Crystal, Space group, System, Functional, Remark, Electron affinity [eV], measured
(010)-oriented Cd3HgZnTe5 surface, Cm, film 6.8 angstroms in thickness, PBE0@PBE, -, 3.2, -
(100)-oriented BaCa2As2 surface, Cmc2_1, film 9.3 angstroms in thickness, RPBE, -, 2.4, -
WSeTe, P-3m1, "two-dimensional structure, 2-layer slab", HSE06@PBE, -, 3.0, -
(001)-oriented GeSiO4 surface, P2_1, film 7.0 angstroms in thickness, LDA, -, 5.5, -
Ge2STe, Cm, "(010) surface, 8.1 Å film", PBE, -, 4.0, -
(100)-oriented alpha-PbO2-type SnO2 surface, -, film 9.6 angstroms in thickness, PBE, -, 6.9, SnO2 (P42/mnm): electron affinity = 4.5 eV
(11-20)-oriented R8 Ge surface, R-3, H-terminated 12.5 Å slab, PBE, -, 4.1, -
GaSe, -, sheet, PBEsol, -, 3.7, -
(110)-oriented cubic Li3Sb surface, -, film 18.5 angstroms in thickness, optB88-vdW, -, 3.1, "Li3Sb (hexagonal, P63/mmc): electron affinity = 2.9 eV (n-type photocathode)"
(010)-oriented In3Ga2As5 surface, Cm, film 4.2 angstroms in thickness, PBE+D3(BJ), -, 3.5, -
InGaSeTe, R3m, "two-dimensional structure, 1-layer slab", r²SCAN+D3(BJ), doubtful, 3.5, -
Pb8SeS7, -, sheet, HSE06@PBE, -, 2.6, -